DFT results

compound, system, functional, shortest bond length between an Br atom of the adsorbate and an Co atom of the surface [Å]
"Br(ads) on bare Co(0001), atomic adsorption", coverage 1.19 per nm², vdW-DF2, 2.60